[r2SCAN+rVV10] β-Si3N4(0001) with 6.0 OH and 6.0 NH per nm², carrying the product of O-H* + RuCp2 → O-Ru(C5H5)* + CpH, reaction Ru(C5H5)* + H2 → RuH(C5H5)* + H* (with that H on an atom that held the fragment), simulation cell cross-section 1.50 nm² (remark: not checked against measurements; the slab has a lower form): ΔEr for forming the adsorbed products from the non-interacting reactants, with the surface annealed = -0.19 eV
[transition-state theory on rev-vdW-DF2//r2SCAN+rVV10] bare Co(0001), MoCl5 adsorbed on a full inhibitor layer of butanal (bound by butanal → C4H7O* + ½ H2; 6.1 per nm²), less one molecule per cell,, 1.47 nm² cell, gas at 10 Pa (remark: not checked against measurements; it binds more strongly between the inhibitors; the adsorbed precursor is ionized, so this holds only at about one per cell; the inhibitors move aside, over an unknown barrier; the reference layer relaxed to a lower form; with estimated vibrations): log10 of the equilibrium fractional coverage by the intact molecule at 400 °C, ignoring reactions = -5.8
[r2SCAN+rVV10] bare CoSi2(111), ending in a Si-Co-Si trilayer, reaction Hf(NMe2)4 → C8H23HfN4* + H* (by C-H scission; Hf(NMe2)4 = tetrakis(dimethylamido)hafnium) at a full inhibitor layer of butanethiol (bound by BuSH → C4H9S* + H*; 3.6 per nm²), less one molecule per cell,, 1.10 nm² cell (remark: not checked against measurements): ΔETS (vs. separated reactants) = 0.10 eV, reaction barrier from the adsorbed state = 1.18 eV, TS energy on the inhibited surface relative to that on the uninhibited surface, each at its best site = 2.71 eV
[optB88-vdW//r2SCAN+rVV10] bare (110) face of copper, reaction Hf(NMe2)4 → Hf(NMe2)3* + NMe2* (Hf(NMe2)4 = tetrakis(dimethylamido)hafnium) at a full inhibitor layer of aniline (bound by aniline → C6H6N* + ½ H2; 3.7 per nm²), simulation cell cross-section 1.08 nm² (remark: not checked against measurements; an unconfirmed saddle): ΔETS (vs. separated reactants) = 1.52 eV, reaction barrier from the adsorbed state = 2.53 eV
[transition-state theory on r2SCAN+rVV10] bare (0001) face of ruthenium, reaction SiH(NMe2)3 → Si(NMe2)3* + H* (SiH(NMe2)3 = tris(dimethylamino)silane) at a full inhibitor layer of butanethiol (bound by BuSH → C4H9S* + ½ H2; 5.7 per nm²), less one molecule per cell,, surface cell area 1.57 nm², p = 10 Pa (remark: not checked against measurements; a higher saddle may lie on the way; with estimated vibrations): Arrhenius activation energy at 250 °C, relative to the adsorbed state = 2.76 eV, log10(ν / s⁻¹) of the reaction out of the adsorbed state at 250 °C = 10.4, log10[k(250 °C)/s⁻¹] for the adsorbed precursor state reacting = -16.2, common logarithm of the rate coefficient for the reverse process (per second) at 250 °C = 3.3, log10 of the reaction probability at 250 °C = -29.8
[transition-state theory on ωB97M-V//r2SCAN+rVV10] hydroxylated m-HfO2(-111) (2.3 terminal OH/nm², 2.3 bridging OH/nm²), HfCl4 adsorbed on a full inhibitor layer of aniline (bound by aniline + OH* → C6H6N* + H2O; 4.6 per nm²), less one molecule per cell,, surface cell area 1.31 nm², p = 10 Pa (remark: not checked against measurements; with estimated vibrations): log10 of the equilibrium fractional coverage by the intact molecule at 250 °C, ignoring reactions = -7.8
[r2SCAN+rVV10] model native oxide of W: a-WO3, 4.1 OH nm⁻², reaction Ru(tmm)(CO)3 → Ru(tmm)(CO)2* + CO (Ru(tmm)(CO)3 = tricarbonyl(trimethylenemethane)ruthenium) at a full inhibitor layer of 3-hexyne (bound by hexyne + H* → C6H11*; 2.7 per nm²), less one molecule per cell,, simulation cell cross-section 1.46 nm² (remark: not checked against measurements; one patch of a glass that a learned potential made): reaction energy to the adsorbed products, relative to the separated reactants = 0.76 eV, energy of the separated products relative to the separated reactants = 0.78 eV
[rev-vdW-DF2//r2SCAN+rVV10] amorphous Al2O3 with 7.2 F per nm², reaction Ru(PhEt)(Et-chd) → Ru(PhEt)* + Et-chd (Ru(PhEt)(Et-chd) = (1-ethyl-1,4-cyclohexadiene)(ethylbenzene)ruthenium), 1.11 nm² cell (remark: r2SCAN+rVV10 missed its lab check on barriers; a higher saddle may lie on the way; a lower path may exist; crowded by its periodic images; one patch of a glass that a learned potential made; the saddle may be that of another motion; the slab has a lower form): reaction barrier from the adsorbed state = 2.22 eV, ΔETS (vs. separated reactants) = 0.92 eV
[r2SCAN+rVV10] bare (110) face of tungsten, reaction Ru(EtCp)2 → C14H17Ru* + H* (by C-H scission; Ru(EtCp)2 = bis(ethylcyclopentadienyl)ruthenium) at a full inhibitor layer of aniline (bound by aniline → C6H6N* + ½ H2; 2.7 per nm²), less one molecule per cell,, simulation cell cross-section 1.48 nm² (remark: not checked against measurements; a higher saddle may lie on the way; a spectator ligand has slipped on or left its metal; an unconfirmed saddle): ΔETS (vs. separated reactants) = -0.28 eV, reaction barrier from the adsorbed state = 0.84 eV, TS energy on the inhibited surface relative to that on the uninhibited surface, each at its best site = 3.74 eV
[transition-state theory on rev-vdW-DF2//r2SCAN+rVV10] TiN (100), bare, reaction Mo(CO)6 → Mo(CO)5* + CO* at a full inhibitor layer of pivalic acid (bound by tBuCOOH → C5H9O2* + ½ H2; 3.9 per nm²), less one molecule per cell,, surface cell area 1.78 nm², p = 10 Pa (remark: not checked against measurements; with estimated vibrations): log10 of the reaction probability at 250 °C = -32.7
[rev-vdW-DF2//r2SCAN+rVV10] bare (111) face of rhodium, reaction HfCl4 → HfCl4* (between the inhibitors) at a full inhibitor layer of (dimethylamino)trimethylsilane (bound by SiMe3(NMe2) → SiC5H14N* + ½ H2; 2.0 per nm²), simulation cell cross-section 0.99 nm² (remark: not checked against measurements; its electronic state is in doubt; r2SCAN+rVV10's magnetism here may be an artefact; the inhibitors move aside, over an unknown barrier; the top may be a constrained point on the way into the layer): ΔETS (vs. separated reactants) = 0.09 eV, reaction barrier from the adsorbed state = 0.71 eV
[transition-state theory on rev-vdW-DF2//r2SCAN+rVV10] Si(110):H with one Si–H bond per top-layer atom, reaction Si-H* + Ru(dmbd)(CO)3 → Si-Ru(CO)3(dmbd·H)* (Ru(dmbd)(CO)3 = tricarbonyl(2,3-dimethylbutadiene)ruthenium), surface cell area 1.25 nm², p = 10 Pa (remark: this method missed its lab check on sticking probabilities; the product can fall back, so it assumes a further step that takes 1 s; with estimated vibrations): log10 of the site-normalised net rate (s⁻¹) at 150 °C, parallel reactions not considered = -19.2, log10 of the site-normalised net rate (s⁻¹) at 250 °C, parallel reactions not considered = -18.1, log10 of the site-normalised net rate (s⁻¹) at 350 °C, parallel reactions not considered = -17.4, log10 of the site-normalised net rate (s⁻¹) at 450 °C, parallel reactions not considered = -16.8
[transition-state theory on ωB97M-V//r2SCAN+rVV10] amorphous SiO2 film surface with an areal OH density of 4.1/nm², H2O adsorbed on a full inhibitor layer of CF3COOH (bound by CF3COOH + OH* → C2O2F3* + H2O; 3.4 per nm²), simulation cell cross-section 1.45 nm² (remark: r2SCAN+rVV10 missed its lab check on layers' densities and losses; one patch of a glass that a learned potential made; the slab has a lower form): activation energy for molecular desorption from the Arrhenius equation at 250 °C = 0.43 eV, log10 of the molecular desorption rate constant in s⁻¹ at 150 °C = 10.8, log10 of the molecular desorption rate constant in s⁻¹ at 250 °C = 11.8, log10 of the molecular desorption rate constant in s⁻¹ at 350 °C = 12.4, log10 of the molecular desorption rate constant in s⁻¹ at 450 °C = 12.9
[transition-state theory on r2SCAN+rVV10] AlN(0001), with NH2 on three in four of the top Al atoms and NH3 on the rest, carrying the product of RuCpEt(CO)2 → Ru(C5H5)Et(CO)* + CO, reaction Ru(C5H5)Et(CO)* + H2 → RuHEt(CO)* + CpH, 1.00 nm² cell, gas at 10 Pa (remark: not checked against measurements; the polar slab has an unscreened field; the precursor's own reaction is doubtful; with estimated vibrations): log10(ν / s⁻¹) of the reaction out of the adsorbed state at 250 °C = 10.3, log10[k(250 °C)/s⁻¹] for the adsorbed precursor state reacting = 0.5
[transition-state theory on r2SCAN+rVV10] wurtzite CoO(0001) with 5.7 bridging OH per nm² (a model of cobalt's native oxide), carrying the product of RuCp2 → C10H9Ru* + H* (by C-H scission, and then H2O leaves to the gas, taking the surface's OH with it), reaction Ru(C5H5)(C5H4)* + H2 → RuH(C5H4)* + CpH, surface cell area 1.40 nm², p = 10 Pa (remark: not checked against measurements; the precursor's own reaction is doubtful): log10 of the site-normalised net rate (s⁻¹) at 150 °C, parallel reactions not considered = -25.0, log10 of the site-normalised net rate (s⁻¹) at 250 °C, parallel reactions not considered = -18.8, log10 of the site-normalised net rate (s⁻¹) at 350 °C, parallel reactions not considered = -14.5, log10 of the site-normalised net rate (s⁻¹) at 450 °C, parallel reactions not considered = -11.5
[transition-state theory on rev-vdW-DF2//r2SCAN+rVV10] La2O3(0001) (hexagonal, hydroxylated, 10.0 OH/nm²), reaction O-H* + MoO2Cl2 → O-MoOCl2(OH)*, surface cell area 1.20 nm², p = 10 Pa (remark: this method missed its lab check on sticking probabilities; a higher saddle may lie on the way; includes a surface proton's move; other bonds change too; the product can fall back, so it assumes a further step that takes 1 s; the saddle may be that of another motion; the slab has a lower form; the surface has many forms, and lower ones may exist; with estimated vibrations): log10 of the site-normalised net rate (s⁻¹) at 150 °C, parallel reactions not considered = -8.8, log10 of the site-normalised net rate (s⁻¹) at 250 °C, parallel reactions not considered = -7.0, log10 of the site-normalised net rate (s⁻¹) at 350 °C, parallel reactions not considered = -5.8, log10 of the site-normalised net rate (s⁻¹) at 450 °C, parallel reactions not considered = -5.0
[optB88-vdW//r2SCAN+rVV10] amorphous MoO3 with 4.1 OH per nm² (a model of molybdenum's native oxide), carrying the product of Ru(dmbd)(CO)3 → Ru(dmbd)(CO)2* + CO, reaction Ru(dmbd)(CO)2* + H2 → Ru(dmbd)(CO)2(H2) (which leaves the surface), simulation cell cross-section 1.46 nm² (remark: not checked against measurements; one patch of a glass that a learned potential made; the precursor's own reaction is doubtful): energy of the separated products relative to the separated reactants = 1.61 eV
[transition-state theory on r2SCAN+rVV10] amorphous TiO2 with 4.1 OH per nm², reaction O-H* + Ru(dmpd)2 → O-Ru(dmpd)* + Hdmpd (Ru(dmpd)2 = bis(2,4-dimethylpentadienyl)ruthenium), 1.46 nm² cell, gas at 10 Pa (remark: this method missed its lab check on sticking probabilities; one patch of a glass that a learned potential made): log10 of the reaction probability at 250 °C = -1.3
[transition-state theory on rev-vdW-DF2//r2SCAN+rVV10] bare TiSi2(001) in the C54 phase, reaction C2H3O2* + H2O → AcOH + OH* at a full inhibitor layer of acetic acid (bound by AcOH → C2H3O2* + H*; 3.2 per nm²), surface cell area 1.57 nm², p = 10 Pa (remark: r2SCAN+rVV10 missed its lab check on layers' densities and losses; includes a rearrangement of the surface; the loss may only thin the layer; the slab has a lower form): log10 of the site-normalised net rate (s⁻¹) at 150 °C, parallel reactions not considered = -6.5, log10 of the site-normalised net rate (s⁻¹) at 250 °C, parallel reactions not considered = -4.3, log10 of the site-normalised net rate (s⁻¹) at 350 °C, parallel reactions not considered = -2.7, log10 of the site-normalised net rate (s⁻¹) at 450 °C, parallel reactions not considered = -1.6
[transition-state theory on rev-vdW-DF2//r2SCAN+rVV10] bare (111) face of platinum, reaction MoCl5 → MoCl4* + Cl* at a full inhibitor layer of butanal (bound by butanal → C4H7O* + ½ H2; 5.4 per nm²), surface cell area 1.67 nm², p = 10 Pa (remark: not checked against measurements; the adsorbed precursor is ionized, so this holds only at about one per cell; the inhibitors move aside, over an unknown barrier; the reference layer relaxed to a lower form; with estimated vibrations): Arrhenius activation energy at 400 °C, relative to the adsorbed state = 1.85 eV, log10[k(400 °C)/s⁻¹] for the adsorbed precursor state reacting = -2.0, log₁₀ of the forward reaction rate per surface site (s⁻¹) at 400 °C, back reaction ignored = -10.1
[transition-state theory on r2SCAN+rVV10] bare (111) face of iridium, reaction [C4H9S]* + MoO2Cl2 → Cl* + [C4H9S]MoO2Cl at a full inhibitor layer of butanethiol (bound by BuSH → C4H9S* + ½ H2; 5.7 per nm²), less one molecule per cell,, surface cell area 1.59 nm², p = 10 Pa (remark: not checked against measurements; from a constrained structure, not a true saddle; the adsorbed precursor is ionized, so this holds only at about one per cell; the products lie above the transition state; the top may be a constrained point on the way into the layer; with estimated vibrations): log10(ν / s⁻¹) of the reaction out of the adsorbed state at 400 °C = 12.2, log10[k(400 °C)/s⁻¹] for the adsorbed precursor state reacting = 7.2
[optB88-vdW//r2SCAN+rVV10] disordered RuO2 adlayer on Ru(0001) with surface OH coverage of 3.8 per nm² (model of native RuOx on Ru), inhibitor layer of butylphosphonic acid (bound by BuPO3H2 + OH* → PC4H10O3* + H2O), simulation cell cross-section 1.57 nm² (remark: r2SCAN+rVV10 missed its lab check on layers' densities and losses; its electronic state is in doubt; one patch of a glass that a learned potential made; sensitive to the site): stepwise reaction energy per added molecule for a coverage increase from 0 to 0.6 molecules/nm² = -1.79 eV
[optB88-vdW//r2SCAN+rVV10] H-terminated Ge(100)-(2×1), one H per surface dimer atom, reaction Ge-H* + RuO4 → Ge-(RuO4·H)*, simulation cell cross-section 1.28 nm² (remark: not checked against measurements): ΔEr for forming the adsorbed products from the non-interacting reactants, with the surface annealed = -2.47 eV
[transition-state theory on HSE06-D3(BJ)//r2SCAN+rVV10] 4H-SiC(0001), with one H on each top Si atom, reaction Si-H* + Hf(OtBu)4 → Si-Hf(OtBu)3* + tBuOH (Hf(OtBu)4 = tetrakis(tert-butoxo)hafnium), 1.56 nm² cell, gas at 10 Pa (remark: r2SCAN+rVV10 missed its lab check on sticking probabilities; from a constrained structure, not a true saddle; on the hexagonally stacked one of this polytype's two terraces; with estimated vibrations): Arrhenius activation energy at 250 °C, relative to the adsorbed state = 2.21 eV, log10[k(250 °C)/s⁻¹] for the adsorbed precursor state reacting = -12.5, log10 of the reaction probability at 250 °C = -23.6